Computed values

Compound & Symmetry & System & Theory & Result \\
\hline
Ag2MgSnSe4 & I-42m & - & r2SCAN+rVV10 & enthalpy of formation -0.55 eV atom⁻¹ \\
hafnium titanium nitride (Hf$_{6}$TiN$_{8}$) & Fm-3m, #225 & - & DFT-PBEsol & bulk modulus B$_{0}$ 262 GPa \\
Sr5Ru3H16 & Imm2 & - & DFT-r2SCAN & average volume per atom 12.2 Å^3/atom \\
CsLiB$_{2}$C$_{14}$ & Amm2, #38 & - & DFT-PBEsol & net spin moment 0.00 μB per atom \\
Cd$_{2}$TeSe & R3m, #160 & - & DFT-HSE06 & calculated direct gap E$_{g}$^dir 1.06 eV; calculated band gap including spin-orbit coupling 0.77 eV \\
Hf3NiPt2 & Cmcm & (010) surface, no spin & DFT-r2SCAN & vacuum work function 4.09 eV \\
KNiVO4 & R-3 & - & r2SCAN+U & enthalpy of formation -2.10 eV atom⁻¹ \\
HfTiFe$_{2}$ intermetallic & Fm-3m, #225 & - & DFT-r2SCAN & average volume per atom 14.0 Å^3/atom \\
CsIr(SO$_{4}$)$_{2}$ & C2/m, #12 & - & DFT-HSE06 & enthalpy of formation -1.37 eV atom⁻¹ \\
magnesium zinc beryllium telluride (Mg$_{2}$ZnBeTe$_{4}$) & I-4, #82 & - & r2SCAN+rVV10, without spin-orbit coupling, at 300 K & electron DOS mass 0.43 m_e; m*$_{DOS}$,h 2.10 m_e \\
La2SnSe & R-3m & - & DFT-HSE06 & calculated band-gap energy 0.00 eV \\
Pd$_{4}$InAl intermetallic & Pmn2$_{1}$, #31 & (120) surface plane & DFT-r2SCAN & adsorption energy of intact H$_{2}$ (r²SCAN) -0.27 eV \\
Ca$_{10}$As$_{2}$S$_{7}$ & P2$_{1}$/c, #14 & neutral point defect V$_{\mathrm{S}}$, S-rich growth conditions & DFT-r2SCAN & formation enthalpy 5.23 eV \\
strontium indium phosphide (SrIn$_{2}$P$_{2}$) & R-3m, #166 & point defect H$_{\mathrm{i}}$ & the study of a defect (r2SCAN, against HSE06's band edges) & energy of formation of the defect with the Fermi energy at the gap centre, in the growth limit that favours it 1.60 eV \\
anti-Ruddlesden-Popper Ca$_{4}$P$_{2}$O & - & - & DFT-r2SCAN & density ρ 2.61 g/cm^3; formation energy with respect to competing phases -34 meV per atom; atomization energy per atom 4.47 eV atom⁻¹ \\
Y5Sb4 & Cmce & - & DFT-r2SCAN & average formation energy E$_{f}$ for a vacancy set 1.19 eV \\
copper germanide (Cu$_{10}$Ge$_{3}$) & C2/m, #12 & - & DFT-r2SCAN & net spin moment 0.00 μB per atom \\
PtIn intermetallic & P4/mmm, #123 & - & DFT-r2SCAN & density ρ 14.50 g/cm^3; atomization energy per atom 4.50 eV atom⁻¹; DOS at E$_{F}$ 0.358 per eV per atom \\
Sr$_{3}$Pt$_{2}$Sb$_{2}$Cl$_{2}$ & R-3m, #166 & - & r2SCAN+rVV10 & density ρ 6.52 g/cm^3; atomization energy per atom 4.54 eV atom⁻¹; DOS at E$_{F}$ 0.439 per eV per atom \\
Gd$_{4}$Si$_{3}$O$_{12}$ & R3, #146 & - & r2SCAN+U ΔSCF, scaled to measurement & Ce³⁺ 4f→5d_1 excitation energy 3.78 eV; Ce³⁺ 5d–4f emission energy 3.46 eV \\
titanium indium boride (Ti$_{2}$InB$_{2}$) & P-6m2, #187 & - & DFT-r2SCAN & enthalpy of formation -0.80 eV atom⁻¹ \\
3R-NbS$_{2}$ & - & - & r2SCAN+D4 & net spin moment 0.00 μB per atom \\
Sc$_{8}$NiRuPd$_{5}$Hg & P4/nmm, #129 & - & DFT-r2SCAN & max. atomic moment 0.39 μB; saturation magnetic polarisation J$_{s}$ 0.03 T; absolute DOS spin polarization at E$_{F}$ 1 %; ferromagnetic stabilization energy relative to the lowest competing magnetic order 8 meV per magnetic atom \\
Al2MoO6 & P42/mnm & - & DFT-r2SCAN & enthalpy of formation -2.71 eV atom⁻¹ \\